First-principles data

[r²SCAN] BaLa3Sb3 [R3c, no. 161], (11-20)-oriented surface: γ_surf = 0.7 J/m2
[r2SCAN+rVV10] LaNd3Ag4Cl16 [P-4, no. 81], (100)-oriented surface: γ_surf = 0.4 J/m2
[GGA-PBEsol] Mo3NiGe4 [R3, no. 146], (10-11)-oriented surface, nonmagnetic calculation: γ_surf = 1.6 J/m2
[r²SCAN] CoAl3 [P63/mmc], (20-21) surface, no spin: γ_surf = 1.7 J/m2
[r²SCAN] CoScO3 [Pnma, no. 62], (120)-oriented surface, nonmagnetic calculation (remark: may be polar): γ_surf = 2.1 J/m2
[r²SCAN] ZrOSe [P4/nmm], (001) surface: γ_surf = 0.1 J/m2
[r²SCAN] Ti4Os5Ge [P2_1/m, no. 11], (111)-oriented surface: γ_surf = 3.1 J/m2
[r²SCAN] SrLa2Se4 [I-42d], (100) surface (remark: may be polar): γ_surf = 0.8 J/m2
[r²SCAN] Nd2AlN3 [C2/c, no. 15], (101)-oriented surface: γ_surf = 1.4 J/m2
[r²SCAN] Ti4NiAg5 [P4/mmm, no. 123], (001)-oriented surface: γ_surf = 1.0 J/m2
[r2SCAN+rVV10] Cu2ZnSnTe3Se [Cm, no. 8], (010)-oriented surface: γ_surf = 0.5 J/m2
[r²SCAN] La12Ta3ReO28 [Pm, no. 6], (110)-oriented surface (remark: may be polar): γ_surf = 1.0 J/m2
[r²SCAN] Ho3Cu3AlSi2 [Amm2, no. 38], (010)-oriented surface: γ_surf = 1.6 J/m2
[r²SCAN] Lu2Ni2O7 [Fd-3m, no. 227], (111)-oriented surface, nonmagnetic calculation (remark: may be polar): γ_surf = 1.5 J/m2
[r²SCAN] Lu2RuAl [Amm2], (111) surface: γ_surf = 1.3 J/m2
[r²SCAN] LiTaO2 [P63/mmc], (0001) surface (remark: may be polar): γ_surf = 2.2 J/m2
[GGA-PBEsol] TiGe [Pnma, no. 62], (110)-oriented surface: γ_surf = 1.6 J/m2
[r²SCAN] Hf2TiMo3C6 [P6_3/mcm, no. 193], (10-12)-oriented surface: γ_surf = 3.0 J/m2
[GGA-PBEsol] KBa12Sr3Ir8Ta8O48 [F-43m, no. 216], (110)-oriented surface: γ_surf = 1.7 J/m2
[r²SCAN] Ti2RuPd2 [I4/mmm, no. 139], (110)-oriented surface: γ_surf = 1.9 J/m2
[r2SCAN+rVV10] KSc3O5 [Cmcm, no. 63], (131)-oriented surface: γ_surf = 1.2 J/m2
[r²SCAN] Cs3Sc8Zr4O8N8 [P321, no. 150], (0001)-oriented surface: γ_surf = 0.1 J/m2
[r²SCAN] BiAsO4 [P21/c], (010) surface: γ_surf = 0.5 J/m2
[r²SCAN] LuNiIn2 [Cmcm, no. 63], (010)-oriented surface, nonmagnetic calculation: γ_surf = 1.2 J/m2